r2SCAN run on C3 Hf2 Zr1 in P-3m1 finished: work of adhesion to Cu(111) by r2SCAN = 2.05 J/m²